Simulation summary

compound, symmetry, functional, remark, result
KTlTe2, I4/mcm, r2SCAN meta-GGA, -, mean atomic volume 35.7 Å³ per atom
Zr2VMo, Fm-3m, TPSS, not the ground state, D(E) averaged from about 0.2 eV below to about 0.2 eV above EF 1.200 states/eV per atom; average electron speed at the Fermi level 3.867 10⁵ m/s; spin polarisation of the electronic states near the Fermi level -8.00 %; largest on-site spin moment 2.004 Bohr magnetons